| compound | symmetry | system | functional | remark | result |
|---|---|---|---|---|---|
| an isolated pair of neutral Li and Na atoms | - | lowest electronic state found, relative to the separate atoms | scalar-relativistic LDA | not checked against measurements | interaction energy at a separation of 0.6 Å 76.84 eV; interaction energy at a separation of 0.7 Å 46.24 eV; interaction energy at a separation of 0.8 Å 28.16 eV; interaction energy at a separation of 0.9 Å 17.54 eV; interaction energy at a separation of 1 Å 11.27 eV; interaction energy at a separation of 1.1 Å 7.511 eV |
| a-Al2O3 (7.2 OH/nm²) | - | reaction O-[C3H9Si]* + Hf(NMe2)4 → O-Hf(NMe2)3* + [C3H9Si]NMe2 (Hf(NMe2)4 = tetrakis(dimethylamido)hafnium) at a full inhibitor layer of (dimethylamino)trimethylsilane (bound by SiMe3(NMe2) + H* → SiC3H9* + C2H7N; 2.7 per nm²), less one molecule per cell,, 10 Pa gas pressure, 1.11 nm² cell | transition-state theory on ωB97M-V//r2SCAN+rVV10 | not checked against measurements; one patch of a glass that a learned potential made; the slab has a lower form; with estimated vibrations | log10 of the rate constant from the adsorbed state in s⁻¹ at 250 °C -0.9 |
| clean (100) surface of TiN | - | H2O adsorbed on a full inhibitor layer of butanethiol (bound by BuSH → C4H9S* + ½ H2; 5.6 per nm²), 10 Pa gas pressure, 1.78 nm² cell | transition-state theory on r2SCAN+rVV10 | this method missed its lab check on layers' densities and losses; includes a rearrangement of the surface | log10 θeq of the intact molecule at 250 °C, neglecting reactions -5.2 |
| hydroxyl-covered monoclinic HfO2(-111) with OH densities of 2.3 nm⁻² (terminal) and 2.3 nm⁻² (bridging) | - | Hf atom (in C9H17HfN2; bonded to 2 N and 5 C, and to 2 O of the surface) of the adsorbed product of the step O-H* + HfCp(NMe2)3 → O-Hf(C5H5)(NMe2)2* + HNMe2, coverage 0.76 × 10¹⁴ cm⁻² | PBEsol ΔSCF on r2SCAN+rVV10 geometries | its lab check passed, but had no case like this; the product may have lower forms; less sure for a transition metal in a compound | Hf 4f7/2 BE shift from the substrate signal -0.22 eV |
| MoCl5 adsorbate on Mo(111) | - | - | r2SCAN+rVV10//rev-vdW-DF2 | the same calculation in rev-vdW-DF2 missed its lab check on binding energies; some starts fell apart, so it may be short-lived | harmonic-oscillator adsorption free energy at 10 Pa, 200 °C -6.07 eV; harmonic-oscillator adsorption free energy at 10 Pa, 300 °C -5.78 eV; harmonic-oscillator adsorption free energy at 10 Pa, 400 °C -5.49 eV |
| a-InGaZnO (In:Ga:Zn = 2:1:1) | - | In atom (bonded to 5 O at 2.13 to 2.31 Å), quenched structure 5, no defects | r2SCAN meta-GGA | such values missed their lab check, which had only other elements; a learned potential made the glass | ¹¹⁵In quadrupolar coupling constant C_Q 100 MHz; EFG tensor asymmetry 0.84 |
| antiparallel bilayer of WSi2N4 sliding from AbBcBbA BaAcAaB to AbBcBbA CbBaBbC stacking | - | stacking order: bottom → top, anions: uppercase | DFT-LDA | not checked against measurements; the LDA lacks long-range dispersion | interlayer binding energy (in AbBcBbA BaAcAaB stacking) 12.56 meV/Å² |
| P42/nmc-phase Hf0.5Zr0.5O2 with 6.25% Al cation substitution, charge-compensated by vacancies on 1.56% of O sites, plus uncompensated vacancies on another 3.12% of O sites | - | cell and ions relaxed to zero stress, single Hf15Zr15Al2O61 SQS cell | r2SCAN+rVV10 | - | crystallographic density 8.027 g/cc |
| the gas-phase dissociative electron attachment e⁻ + GaCl3(NHMe2) → GaCl2(NHMe2)⁻ + Cl | - | - | r2SCAN-D4//ωB97X-D3(BJ) | not checked against measurements | thermochemical threshold at 0 K 2.33 eV |
| α-PbO2-type TiO2 with 1 Ga and 1 P both substituting for Ti per 8 formula units | - | most stable configuration found, fully relaxed cell, P1 symmetry | r2SCAN+rVV10 | not checked against measurements; the α-PbO2-type cell is partly reconstructed; the α-PbO2-type cell's phonons weren't tested | shortest cell length 4.567 Å; length of the intermediate cell axis 4.900 Å; maximum cell edge length, max(a, b, c) 5.558 Å; volume per formula unit 31.09 Å3; greatest distance of any atom from its ideal site 1.38 Å |
| atomic C adsorbed on Ru(0001) precovered with 11.8 F per nm² | - | 1.02 nm² cell | optB88-vdW//rev-vdW-DF2 | the same calculation in rev-vdW-DF2 missed its lab check on clean surfaces | formation energy (reference species: CH4(g), H2(g)) 2.64 eV; ΔE_ads relative to the clean surface (positive = weaker adsorption) 1.49 eV |
| the gas-phase dissociation FeBr(CO)2 → Fe(CO)2 + Br | - | - | r2SCAN-D4//ωB97X-D3(BJ) | not checked against measurements; the double hybrid and the other functionals disagree; a ground state's spin is unsure | D_0 3.84 eV |
| titanium trialuminide | I4/mmm | B at a vacancy trap on the Al sublattice, most stable Al vacancy site, B with 4 Ti and 8 Al neighbors | r2SCAN meta-GGA | - | d_min(B-Ti) 2.48 Å; d_min(B-Al) 2.87 Å; off-center displacement of B from the vacancy at the nearest ideal Al site 0.00 Å |
| amorphous Ga-Zn-O with Ga:Zn = 1:1 | - | Ga atom (bonded to 4 O; 2.52 Å from the defect) at interstitial H (charge -1; as a hydroxyl; nearest metals Zn at 2.3 Å, Ga at 2.3 Å, Ga at 2.5 Å, Ga at 3.2 Å and Zn at 3.3 Å) | HSE06 on r2SCAN geometries | such values missed their lab check; a learned potential made the glass; it may ionize in a larger cell; metals trap two of the electrons, and in HSE06 such forms are almost never as stable as charge +1; includes a lasting rearrangement of the glass | ⁷¹Ga quadrupolar coupling constant C_Q 30.3 MHz |
| amorphous In-Ga-O with In:Ga = 1:2 | - | O atom (bonded to 3 Ga; 2.82 Å from the defect) at interstitial H (charge +1; as a hydroxyl; nearest metals Ga at 2.5 Å, Ga at 2.5 Å, Ga at 2.7 Å, Ga at 3.3 Å and Ga at 3.5 Å) | r2SCAN meta-GGA | such values missed their lab check; a learned potential made the glass | oxygen-17 quadrupolar coupling C_Q 4.07 MHz; EFG tensor asymmetry 0.39 |
| polar Pca2₁ HfO2 containing Mg on 3.12% of cation sites together with compensating O-site vacancies on 1.56% of O sites | - | (111)-oriented film at -2% epitaxial strain, biaxial, one Hf31MgO63 special quasirandom structure, uniform switching through the Pbcm phase, oxygen ions passing through the cation planes | r2SCAN+rVV10 | - | transition-state volume per cation 31.92 Å3; theoretical bandgap energy (at the transition state) 4.0 eV |